crystal & symmetry & system & functional & remark & result \\
\hline
TiN & P63/mmc & - & LDA & doubtful & ⟨v_F⟩ 3.711 10⁵ m/s \\
WC-type molybdenum phosphide & - & P = 3 GPa & GGA-PBE & - & electronic DOS in a window of about ±0.2 eV centered on the Fermi energy 0.389 states/eV per atom; ⟨v_F⟩ 6.227 10⁵ m/s \\